Task: estimate the r2SCAN+rVV10 result for one N2 molecule in low-density SiO2 glass (single-cell bottleneck, center-to-nearest-atom distance 2.66 Å in the pristine glass, closest approach 2.74 Å between N and O, evaluated at the transition state) (remark: the glass is a bond-switching model; what the saddle joins is unconfirmed; the barrier is only a lower bound for its path; one of the path's saddles is unconfirmed, so the barrier may be too low).
Answer: rigid-host harmonic ω_max of the guest 2460 cm^-1, 2nd highest harmonic eigenfrequency of the guest with the glass immobilised 180 cm^-1, guest harm. vib. freq. (3rd highest, glass fixed) 140 cm^-1, harmonic wavenumber ν̃ of the 4th highest guest mode in a rigid glass matrix 70 cm^-1 and harmonic wavenumber ν̃ of the 5th highest guest mode in a rigid glass matrix 60 cm^-1